Simulation summary

Formula, Space group, Theory, Remark, ΔH_mix relative to IrRh₂Co₃ (Cm) and PtRh₂Co₃ (Cm) [meV per atom]
IrPtRh₄Co₆, P1, r2SCAN+rVV10, doubtful: it includes the strain energy of another functional's geometry, 2.007